[Ge(C<sub>6</sub>H<sub>5</sub>O)(OH)<sub>5</sub>]²⁻ dissolved in water, octahedral, singlet, ligand bound by 1 phenolic O; ligand, in any protonation state: phenolate
functional: ωB97M-V/SMD//B3LYP-D4 with 12 explicit outer waters
sum of IAO charges on the outer-shell water molecules: -0.77 e